Computed values

compound  case  functional  remark  result
bare NiSi(010), in the setting Pnma, whose b is the shortest axis  Cl atom (bonded to Si of the surface) of reacted SiMeCl3 (split into CH3Cl2Si (on Ni and Si) and Cl (on Si)), coverage 0.89 per nm²  RPBE ΔSCF on r2SCAN+rVV10 geometries  its lab check passed, but had no case like this; the thin slab distorts; the surface is metastable, as it has a lower form; other products may be lower  core-level Cl 2p3/2 binding energy (from the Fermi level, calibrated to one measured line) 198.73 eV
(101) surface of α-cristobalite SiO2 with a single-silanol density of 4.9 nm⁻²  Cl atom (in C2H5Cl3Mo; bonded to Mo; one of 2 alike) of the adsorbed product of the step O-MoCl4* + BEt3 → O-MoEtCl3* + BEt2Cl (earlier: MoCl5 binds at O-H and loses Cl as HCl), coverage 0.61 per nm²  HSE06 ΔSCF on r2SCAN+rVV10 geometries  its lab check passed, but had no case like this; the product may have lower forms  core-level Cl 2p3/2 binding energy (from the vacuum level of the adsorbate-free surface, calibrated to one measured line) 204.84 eV
pristine Ir(111)  Cl atom (in Cl3Hf; bonded to Hf, and to Ir of the surface) of the adsorbed product of the step HfCl4 → HfCl3* + Cl*, coverage 0.98 per nm²  PBEsol ΔSCF on r2SCAN+rVV10 geometries  its lab check passed, but had no case like this; the product may have lower forms  core-level Cl 2p3/2 binding energy (from the Fermi level, calibrated to one measured line) 198.75 eV
O(2×2)/Ru(0001) surface with hcp-site O at 1/4 ML coverage  Cl atom (bonded to 3 Ru of the surface) of reacted WOCl4 (split into Cl3OW (on O and Ru) and Cl (on Ru)), coverage 0.99 per nm²  RPBE ΔSCF on r2SCAN+rVV10 geometries  its lab check passed, but had no case like this; other products may be lower  core-level Cl 2p3/2 binding energy (from the Fermi level, calibrated to one measured line) 198.51 eV
pristine Rh(111)  Cl atom (in Cl3Si; bonded to Si) of reacted SiCl4 (split into Cl3Si (on Rh) and Cl (on Rh)), coverage 1.01 per nm²  r2SCAN ΔSCF on r2SCAN+rVV10 geometries  its lab check passed, but had no case like this; other products may be lower  core-level Cl 2p3/2 binding energy (from the Fermi level, calibrated to one measured line) 199.14 eV
InGaZnO4 (amorphous, 6.9 surface OH per nm²)  Cl atom (in Cl5Si2; bonded to Si; one of 5 alike) of reacted Si2Cl6 (split into Cl5Si2 (on O) and Cl (on Ga)), coverage 0.86 per nm²  HSE06 ΔSCF on r2SCAN+rVV10 geometries  its lab check passed, but had no case like this; one small patch, and a learned potential made the glass; the surface is metastable, as it has a lower form; other products may be lower  core-level Cl 2p3/2 binding energy (from the vacuum level of the adsorbate-free surface, calibrated to one measured line) 205.08 eV
clean monoclinic HfO2(-111) surface  Cl atom (bonded to 2 Hf of the surface) of reacted SiCl4 (split into Cl3Si (on Hf and O) and Cl (on Hf)), coverage 0.76 per nm²  HSE06 ΔSCF on r2SCAN+rVV10 geometries  its lab check passed, but had no case like this; other products may be lower  core-level Cl 2p3/2 binding energy (from the vacuum level of the adsorbate-free surface, calibrated to one measured line) 203.48 eV
Mo(110) slab with a p(2×1) array of O adatoms in threefold-coordinated hollows (½ monolayer)  Cl atom (bonded to Ti, and to 3 Mo of the surface) of intact adsorbed TiCl4, coverage 0.89 per nm²  PBEsol ΔSCF on r2SCAN+rVV10 geometries  its lab check passed, but had no case like this; partly dissociated, with a bond stretched by over 18%; at best metastable, as a reacted form is lower  core-level Cl 2p3/2 binding energy (from the Fermi level, calibrated to one measured line) 199.12 eV
Cl/Si(100)-(2×1) (1 ML, one Cl per dimer atom)  surface Cl atom (bonded to Hf of the adsorbate; 2.4 Å above the adsorbate-free surface's top heavy atom) beside reacted Hf(OMe)4 (turned into C4H12Cl2HfO4 (with Cl2 from the slab, on Si)), coverage 0.85 per nm²  r2SCAN ΔSCF on r2SCAN+rVV10 geometries  its lab check passed, but had no case like this; other products may be lower  core-level Cl 2p3/2 binding energy (from the vacuum level of the adsorbate-free surface, calibrated to one measured line) 203.77 eV
pristine W(110)  Cl atom (in C10H9ClHf; bonded to Hf, and to 2 W of the surface) of reacted HfCp2Cl2 (split into C10H9ClHf (on W), H (on W) and Cl (on W)), coverage 0.88 per nm²  r2SCAN ΔSCF on r2SCAN+rVV10 geometries  its lab check passed, but had no case like this; other products may be lower  core-level Cl 2p3/2 binding energy (from the Fermi level, calibrated to one measured line) 199.44 eV
clean (110)-oriented RuAl surface  Cl atom (bonded to Mo) of intact adsorbed MoCl5, coverage 1.00 per nm²  r2SCAN ΔSCF on r2SCAN+rVV10 geometries  its lab check passed, but had no case like this; at best metastable, as a reacted form is lower; a charge-transfer final state, so the main line may lie higher  core-level Cl 2p3/2 binding energy (from the Fermi level, calibrated to one measured line) 196.96 eV
clean (10-10)-oriented AlN surface  Cl atom (in ClMoO2; bonded to Mo) of the adsorbed product of the step MoO2Cl2 → MoO2Cl* + Cl*, coverage 1.08 per nm²  HSE06 ΔSCF on r2SCAN+rVV10 geometries  its lab check passed, but had no case like this; the product may have lower forms  core-level Cl 2p3/2 binding energy (from the vacuum level of the adsorbate-free surface, calibrated to one measured line) 203.69 eV